When CuCd2GaTe4 (space group I-42m) is calculated with r2SCAN, the high-frequency dielectric constant ε_∞ (r2SCAN) is 9.47.
We ran r2SCAN on perovskite DyGaO3 and found that its high-frequency dielectric constant ε_∞ (r2SCAN) is 4.21.
We ran r2SCAN on MgAl2SiN4 (space group Pmn2_1, #31) and found that its high-frequency dielectric constant ε_∞ (r2SCAN) is 4.14.
We ran r2SCAN on CuInGeSe4 (space group I-4) and found that its high-frequency dielectric constant ε_∞ (r2SCAN) is 8.48.